Within DFT (r2SCAN), Ni-site Ag at the [1-10] symmetric tilt Σ3 (112) grain boundary in CsCl-type NiAl (one solute atom per 0.80 nm²) (remark: not checked against measurements) is found to have a ΔW_sep per solute atom (Rice-Wang), solute at the most stable site of either fracture surface, negative for embrittlement of -1.14 eV, a W_sep(segregated) − W_sep(clean), solute at the lowest-energy site on either fracture surface of -0.23 J m-2 and a free-surface segregation energy ΔE_seg^FS in NiAl, relative to the solute on a substitutional bulk site, for the most stable site on either fracture surface (negative = segregation favored) of -1.49 eV.

wurtzite AlN doped with 16.7% La on the cation sites ((0001) film at +1% biaxial strain, one quasi-random Al40La8N48 cell, single domain) was studied in DFT-PBEsol (remark: not checked against measurements), where its piezoelectric stress coefficient e33 equals 1.49 C/m2, its piezoelectric stress coefficient e31 equals -0.59 C/m2, its piezoelectric stress coefficient e15 equals -0.52 C/m2 and its thin-film piezoelectric stress constant e31,f (clamped) equals -1.15 C/m2.

Within RPBE//rev-vdW-DF2, TaF5* + SiI3* → TaF4* + SiFI3* on TaSi2(10-12) (Si termination) (remark: further bonds break past the saddle) is found to have an activation energy relative to the separately adsorbed reactants of 0.89 eV.

Rh4 cluster on Ru(0001) (lowest flat-lying form) was studied in r2SCAN+rVV10 (remark: the program warned about an electronic state), where its d_min(Rh-Rh) in the cluster equals 2.64 Å, its distance to the nearest surface Ru atom equals 2.50 Å, its cluster net charge from Bader analysis equals -0.53 e, its Σm_Hirshfeld over the cluster atoms (spin only) equals 1.9 μ_B and its cluster–substrate binding energy excluding the relaxation of the detached cluster (positive = bound) equals 13.33 eV.

Within ωB97M-V//ωB97X-D3(BJ), gaseous NbCl2 (name: niobium dichloride) (remark: a ground state's spin is unsure) is found to have a Nb(5s) character of the attached electron's orbital at the anion's equilibrium geometry of 59 %, a Nb(4d) character of the attached electron's orbital at the anion's equilibrium geometry of 39 % and a root-mean-square orbital radius r_rms of the excess electron (relaxed anion) of 2.1 Å.

The reaction O-H* + O-SiH2(NEt2)* → (O)2SiH2* + HNEt2 (later ligand exchange; following O-H* + SiH2(NEt2)2 → O-SiH2(NEt2)* + HNEt2; the grafted Si is bonded to one O of the surface) on amorphous InGaZnO4 with an areal OH density of 6.9 groups/nm² (1.16 nm² cell) was studied in HSE06-D3(BJ)//r2SCAN+rVV10 (remark: not checked against measurements; may be largely strain; one patch of a glass that a learned potential made), where its reaction energy ΔEr to the isolated products equals 1.68 eV, its ΔE(ads. products), pre-desorption reaction energy equals 0.68 eV and its E_des of the gaseous product equals 1.00 eV.

LuMo6Se8 [R-3] (r2SCAN structure) was studied in LAK + Boltzmann transport with a constant mean free path (remark: not checked against measurements), where its orbital MR (B ⊥ I, Bλ = 100 T nm, three-axis average) equals 1.5 %, its orbital MR (B ⊥ I, Bλ = 1000 T nm, three-axis average) equals 40 %, its orbital LMR at B × MFP = 100 T nm (mean of three axes) equals 0.71 % and its orbital LMR at B × MFP = 1000 T nm (mean of three axes) equals 26 %.

a neutral Se atom interacting with a neutral Y atom in vacuum (lowest electronic state found, positive if the Y end is positive) was studied in scalar-relativistic r2SCAN, where its μ(R = 1.3 Å) equals 0.92 D, its μ(R = 1.4 Å) equals -0.79 D, its μ(R = 1.5 Å) equals 0.29 D, its μ(R = 1.6 Å) equals 1.56 D, its μ(R = 1.8 Å) equals 3.20 D and its μ(R = 2 Å) equals 4.38 D.

Within harmonic transition-state theory on optB88-vdW//rev-vdW-DF2, N2H4* → 2 NH2* on Cl-precovered Rh(111) (6.0 Cl/nm²) (1.01 nm² cell) (remark: the same calculation in rev-vdW-DF2 missed its lab check on clean surfaces' barriers; the barrier may be too low, as DFT didn't follow the whole path) is found to have a log10 of the rate constant of the forward reaction in s⁻¹ at 200 °C of 7.8, a log10 of the rate constant of the forward reaction in s⁻¹ at 300 °C of 9.0, a log10 of the rate constant of the forward reaction in s⁻¹ at 400 °C of 9.9 and a 300 °C reverse rate constant per site at unit coverages, log10(k/s⁻¹) of 2.8.

A C atom (in C13H17HfO; bonded to 3 C and Hf; one of 2 alike) of the adsorbed product of the step N-H* + Hf(MeCp)2Me(OMe) → N-Hf(MeCp)2(OMe)* + CH4 on β-Si3N4 (0001) with surface densities of 6.0 nm⁻² for NH2 and 6.0 nm⁻² for NH (coverage 0.67 per nm²) was studied in PBEsol ΔSCF on r2SCAN+rVV10 geometries (remark: its lab check passed, but had no case like this; the product may have lower forms), where its C 1s core-electron binding energy (CEBE) from the adsorbate-free substrate's vacuum level on a scale anchored to one measured line equals 289.16 eV.

Within hybrid DFT (HSE06), a C_{O}-H_{i} pair in low quartz (silicon dioxide) (charge 0, spin 1/2, about C1 symmetry, nucleus: O with 2 Si at 1.61 to 1.62 Å, 2.79 Å from the atom with the most spin) is found to have an isotropic part of the ¹⁷O hyperfine tensor of -3.28 MHz, an axial component of the ¹⁷O hyperfine tensor, (A∥ − A_iso)/2 of -3.53 MHz, a ¹⁷O quadrupolar coupling constant CQ of -5.08 MHz, a η of 0.25, a site spin magnetisation (Voronoi-cell integration) of 0.020 electrons and an integrated s spin density inside the atomic PAW sphere of 0.001 electrons.

an O vacancy with 2 neighboring O replaced by 2 N, near the a-Al2O3/a-InGaZnO4 interface (6.4 Å into the amorphous InGaZnO4 from interface 1) was studied in hybrid DFT (HSE06) (remark: one site in one model), where its spin-only total magnetic moment of the supercell, charge state +2 equals 0.00 μ_B.

A Cl atom (in ClHSi; bonded to Si) of reacted SiH2Cl2 (split into ClH2Si (on Co and Si) and Cl (on Co and Si)) on adsorbate-free (111) surface of CoSi2 with Si/Co/Si as its top three atomic layers (coverage 0.91 per nm²) was studied in r2SCAN+rVV10 (remark: other products may be lower), where its Cl–Si bond length equals 2.06 Å and its height above the topmost non-hydrogen atom of the adsorbate-free surface equals 3.1 Å.

Within hybrid DFT (HSE06), ScAlGe [Cmcm] (r2SCAN structure, axes a < c < b) is found to have a G/A (ballistic) across (111) of 0.422 ×10¹⁵ S/m².

Within DFT (r2SCAN), an O vacancy occupied by a single H atom in amorphous In-Ga-Zn-O (In:Ga:Zn = 3:1:2) (charge +1, with H bonded to In at 1.85 Å, Zn at 1.95 Å, and 2.60 Å from the nearest O) (remark: a learned potential made the glass; this method's wavenumbers just missed their lab check) is found to have a maximum harmonic vibrational wavenumber of H of 1363 1/cm and a Bader charge on H of -0.45 e.

Within DFT (r2SCAN), an ordered alloy formed by replacing 1 out of every 8 Al atoms with In in aluminum nitride [P63mc] (wurtzite structure, neutral Al7InN8 cell of symmetry P3m1, in tension along [0001], other stresses relaxed) is found to have a transverse strain along [2-1-10] at 1% tensile strain of -0.2 %, a transverse strain along [2-1-10] at 2.5% tensile strain of -0.5 %, a transverse strain along [2-1-10] at 5% tensile strain of -0.9 %, a transverse strain along [2-1-10] at 7.5% tensile strain of -1.2 %, a transverse strain along [2-1-10] at 10% tensile strain of -1.3 % and a transverse strain along [2-1-10] at 12.5% tensile strain of -1.5 %.

One N2 molecule in SiOCN (amorphous, 11 at% H, model formula Si40O40N18C10H14) was studied in transition-state theory on rev-vdW-DF2 on r2SCAN+rVV10 geometries (remark: not checked against measurements; the glass is a bond-switching model; for the intact gas, which may also react with the glass; uncertain by an order of magnitude or more; a real film may be far more permeable), where its base-10 logarithm of the dilute-gas permeability P in mol/(m s Pa) at 25 °C, median across 5 cells equals -32.2, its base-10 logarithm of the dilute-gas permeability P in mol/(m s Pa) at 200 °C, median across 5 cells equals -25.8 and its base-10 logarithm of the dilute-gas permeability P in mol/(m s Pa) at 400 °C, median across 5 cells equals -22.5.

Al on W's site in a stack of monoclinic HfO2(010) between W(110) electrodes (in the electrode's outer plane at interface 1, at a site bonded to 2 O + 8 W, 9.4×10¹³ per cm²) was studied in LAK (remark: one site in one model; includes another atom's leaving its site; includes a wider rearrangement of the stack; far spins add noise; not checked against measurements), where its formation energy at the electrode's Fermi level (against fcc Al and bcc W) equals -1.16 eV.

TiCpCl adsorbed on Si-terminated C49-TiSi2(021) (axes a < c < b) was studied in RPBE//rev-vdW-DF2 (remark: the same calculation in rev-vdW-DF2 missed its lab check; the surface itself rearranges), where its reaction energy to form it from solid titanium and gaseous CH4, HCl and H2 equals 3.60 eV.

Within PBEsol ΔSCF on r2SCAN+rVV10 geometries, an O atom (in MoO2; bonded to Mo, and to 2 Al of the surface; one of 2 alike) of the adsorbed product of the step MoO2Cl* → MoO2* + Cl* (earlier: MoO2Cl2 dissociates at its bond to Cl) on adsorbate-free Al (111) facet (coverage 0.91 per nm²) (remark: not checked against measurements; the product may have lower forms) is found to have a ΔBE(O 1s) vs. O bonded to Mo in MoO2Cl2(g) (adsorbate-free surface work function Φ added) of -4.01 eV.

O vacancy in the vicinity of the a-SiO2/a-Al2O3 interface (0.6 Å into the amorphous Al2O3 from interface 1, at a site bonded to 1 Al + 1 Si) was studied in DFT (r2SCAN) (remark: one site in one model; a metastable level in HSE06; the same calculation in HSE06 missed its lab check), where its (+1/0) charge transition level above the VBM of amorphous Al2O3 equals 1.26 eV.

Pivalic acid adsorbed on bare (110) face of molybdenum (1.12 nm² cell) was studied in r2SCAN+rVV10, where its shortest C–Mo distance between the molecule and the surface (C in the molecule, Mo in the surface) equals 2.17 Å, its shortest O–Mo distance between the molecule and the surface (O in the molecule, Mo in the surface) equals 2.15 Å, its maximum C-O bond elongation upon adsorption equals 20 % and its adsorbate net charge from Bader analysis equals -1.04 e.

Sc substituting for Al at the asymmetric 35.4° grain boundary (1 -4 1)/(-11 -4 5) (Σ27) in L12 Al3Sc (lowest arrangement found, 3.76 antisite atoms per nm²) was studied in r2SCAN + Landauer transport (remark: this method missed its lab check on pure metals' clean boundaries; includes any change in the boundary's own structure), where its solute-induced increase in specific grain boundary resistance equals 0.31 fΩ m².

layered hexagonal (held flat) Al0.75Sc0.25N with Ga on 8.33% of the cation sites (clamped to the wurtzite phase's (0001) plane at +2% biaxial strain, one quasi-random Al32Sc12Ga4N48 cell) was studied in HSE06 on r2SCAN+rVV10 geometries (remark: not checked against measurements), where its valence band maximum relative to that of the wurtzite film, aligned at the anions equals 1.11 eV and its bottom of the conduction band relative to that in the wurtzite film after aligning at the anion sites equals -0.34 eV.